Calculated properties

Compound	Symmetry	Case	Theory	Remark	Result
Nb2CoAl3	P63/mmc	(10-10) surface, 13.3 Å film	WC	-	average DOS within approximately ±0.2 eV of the Fermi level 0.644 states/eV per atom
FeRh2Al3	P4/mmm	-	v2-sregTM	-	average DOS within approximately ±0.2 eV of the Fermi level 0.402 states/eV per atom
ZrCoZn	P-62m	-	r2SCAN	-	average DOS within approximately ±0.2 eV of the Fermi level 0.904 states/eV per atom
Ti5NbCo4(110) surface	P4/mmm	slab thickness = 6.3 Å	r2SCAN	doubtful	average DOS within approximately ±0.2 eV of the Fermi level 0.652 states/eV per atom; spin polarization ratio near the Fermi energy -3.57 %; maximum local spin moment 1.354 μ_B